| Compound | Space group | Theory | Result |
|---|---|---|---|
| Ba4InI3 | P2/c | r2SCAN+rVV10 | density ρ 4.88 g/cm3; decomposition energy ΔE_d (compound minus competing phases) 26 meV per atom; E_coh 3.34 eV per atom; N(E_F) 0.47 per eV per atom |
| Dy2Re2Si2B | C2/m | r2SCAN | density ρ 10.45 g/cm3; N(E_F) 0.48 per eV per atom |
| LiSr2InGe2 | Pnma | r2SCAN+rVV10 | density ρ 4.92 g/cm3; decomposition energy ΔE_d (compound minus competing phases) -28 meV per atom; E_coh 3.37 eV per atom; N(E_F) 0.01 per eV per atom |
| tetragonal Ba8CaZn7As8F8 | I-4m2 | r2SCANh | density ρ 5.52 g/cm3; decomposition energy ΔE_d (compound minus competing phases) 23 meV per atom |